Simulation summary

bare α-Al2O3(0001), ordered monolayer of the sulfonic acid C18H38O3S (R-SO3H → RSO3* + H*, R = octadecyl, H* on a surface anion), 5.11 molecules per nm², 1 per cell by rev-vdW-DF2 (remark: this kind of calculation missed its lab check; such changes were mostly too negative) → work function shift ΔΦ on coating (vacuum-level step, excluding band bending) -2.03 eV
clean Co(0001) single-crystal surface, ordered monolayer of the phosphonic acid C4H11O3P (R-PO(OH)2 → RPO3* + H2, R = butyl), 4.76 molecules per nm², 1 per cell by BEEF-vdW on rev-vdW-DF2 geometries (remark: this kind of calculation missed its lab check; such changes were mostly too negative) → Φ_coated − Φ_uncoated -1.59 eV
bare (001) surface of the monoclinic polymorph of HfO₂, ordered monolayer of the amine C10H6F17N (R-NH2 → RNH2*, R = 1H,1H,2H,2H-perfluorodecyl), 2.53 molecules per nm², 2 per cell by BEEF-vdW on rev-vdW-DF2 geometries (remark: this kind of calculation missed its lab check; such changes were mostly too negative; includes a rearrangement of the surface) → work function shift ΔΦ on coating (vacuum-level step, excluding band bending) -0.74 eV
bare Cu(100), ordered monolayer of the carboxylic acid C5H10O2 (R-COOH → RCOO* + ½ H2, R = butyl), 3.94 molecules per nm², 1 per cell by BEEF-vdW on rev-vdW-DF2 geometries (remark: this kind of calculation missed its lab check; such changes were mostly too negative) → Φ_coated − Φ_uncoated -0.68 eV
bare rutile TiO2(110), ordered monolayer of the thiol C12H26S (R-SH → RS* + H*, R = dodecyl, H* on a surface anion), 5.23 molecules per nm², 2 per cell by BEEF-vdW on rev-vdW-DF2 geometries (remark: this kind of calculation missed its lab check; sensitive to the slab's thickness; such changes were mostly too negative; not every molecule is bonded to the surface; protons moved, so the layer isn't quite the equation's product) → work function shift ΔΦ on coating (vacuum-level step, excluding band bending) -0.82 eV
clean Au(111) single-crystal surface, ordered monolayer of the alkyne C20H38 (R-C≡CH → RCC* + ½ H2, R = octadecyl), 5.49 molecules per nm², 2 per cell by rev-vdW-DF2 (remark: this kind of calculation missed its lab check; such changes were mostly too negative; without the herringbone reconstruction) → Φ_coated − Φ_uncoated -2.22 eV
clean Mo(110) single-crystal surface, ordered monolayer of the sulfonic acid C4H10O3S (R-SO3H → RSO3* + ½ H2, R = butyl), 4.77 molecules per nm², 1 per cell by r²SCAN+rVV10 on rev-vdW-DF2 geometries (remark: this kind of calculation missed its lab check; such changes were mostly too negative) → Φ_coated − Φ_uncoated -3.18 eV
bare Ru(0001), ordered monolayer of the phosphonic acid C6H7O3P (R-PO(OH)2 → RPO3H* + ½ H2, R = phenyl), 4.54 molecules per nm², 2 per cell by optB88-vdW on rev-vdW-DF2 geometries (remark: this kind of calculation missed its lab check; such changes were mostly too negative; noisy by about 0.05 eV) → Φ_coated − Φ_uncoated -2.74 eV
bare Ir(111), ordered monolayer of the thiol C18H38S (R-SH → RS* + ½ H2, R = octadecyl), 4.49 molecules per nm², 2 per cell by r²SCAN+rVV10 on rev-vdW-DF2 geometries (remark: this kind of calculation missed its lab check; such changes were mostly too negative) → Φ_coated − Φ_uncoated -2.10 eV
bare W(110), ordered monolayer of the phosphonic acid C2H7O3P (R-PO(OH)2 → RPO3H* + ½ H2, R = ethyl), 3.54 molecules per nm², 1 per cell by BEEF-vdW on rev-vdW-DF2 geometries (remark: this kind of calculation missed its lab check; such changes were mostly too negative) → Φ_coated − Φ_uncoated -2.00 eV
bare TiN(100), ordered monolayer of the alkyne C14H26 (R-C≡CH → RCC* + ½ H2, R = dodecyl), 4.48 molecules per nm², 2 per cell by r²SCAN+rVV10 on rev-vdW-DF2 geometries (remark: this kind of calculation missed its lab check; such changes were mostly too negative) → Φ_coated − Φ_uncoated 0.82 eV
bare rutile SnO2(110), ordered monolayer of the thiol C18H38S (R-SH → RS* + H*, R = octadecyl, H* on a surface anion), 3.11 molecules per nm², 2 per cell by rev-vdW-DF2 (remark: this kind of calculation missed its lab check; sensitive to the slab's thickness; such changes were mostly too negative) → work function shift ΔΦ on coating (vacuum-level step, excluding band bending) -1.37 eV
clean (111) facet of Cu₂O, ordered monolayer of the thiol C10H5F17S (R-SH → RS* + H*, R = 1H,1H,2H,2H-perfluorodecyl, H* on a surface anion), 3.23 molecules per nm², 1 per cell by rev-vdW-DF2 (remark: this kind of calculation missed its lab check; such changes were mostly too negative; a non-stoichiometric surface may be more stable; includes a rearrangement of the surface) → work function shift ΔΦ on coating (vacuum-level step, excluding band bending) -0.55 eV
bare (1̄11) surface of the monoclinic polymorph of ZrO₂, ordered monolayer of the phosphonic acid C2H7O3P (R-PO(OH)2 → RPO3H* + H*, R = ethyl, H* on a surface anion), 4.51 molecules per nm², 2 per cell by BEEF-vdW on rev-vdW-DF2 geometries (remark: this kind of calculation missed its lab check; such changes were mostly too negative; a proton has passed between the heads, so the equation gives their average form) → work function shift ΔΦ on coating (vacuum-level step, excluding band bending) -1.03 eV
α-quartz SiO2(0001) with 9.7 geminal silanols per nm², ordered monolayer of the silanetriol C6H8O3Si (O-H* + R-Si(OH)3 → O-Si(OH)2R* + H2O, R = phenyl), 3.25 molecules per nm², 2 per cell by r²SCAN+rVV10 on rev-vdW-DF2 geometries (remark: this kind of calculation missed its lab check; such changes were mostly too negative; the silanes aren't cross-linked) → work function shift ΔΦ on coating (vacuum-level step, excluding band bending) -1.49 eV
H-terminated Si(100)-(2×1) (one H per dimer atom), ordered monolayer of the alkene C8H3F5 (Si-H* + R-CH=CH2 → Si-CH2CH2R*, R = pentafluorophenyl), 3.38 molecules per nm², 2 per cell by optB88-vdW on rev-vdW-DF2 geometries (remark: this kind of calculation missed its lab check; such changes were mostly too negative) → work function shift ΔΦ on coating (vacuum-level step, excluding band bending) 0.89 eV
bare Ta(110), ordered monolayer of the phosphonic acid C8H19O3P (R-PO(OH)2 → RPO3H* + ½ H2, R = octyl), 5.21 molecules per nm², 2 per cell by rev-vdW-DF2 (remark: this kind of calculation missed its lab check; such changes were mostly too negative) → Φ_coated − Φ_uncoated -2.63 eV